The etch step *AlF + HF(g) → *AlF-F + H (on 1 O) (HF splitting its H-F bond; once the site has reacted with 1 HF) on bare amorphous Al2O3 (at a site with one Al that starts bonded to F at 1.66, O at 1.71, O at 1.79 and O at 1.83 Å, 1.11 nm² cell) was studied in r2SCAN+rVV10 (remark: one patch of a glass that a learned potential made), where its Al–F distance of the newly created bond at the product geometry equals 1.75 Å.